Formula, Symmetry, Theory, "E_mix (ref. SiGe and SiC, both Imm2) [meV/atom]"
Si6Ge5C, C2, DFT (PBEsol), 50.05
Si3GeC2, Cm, PET-OMat-S (machine-learned potential), 60.65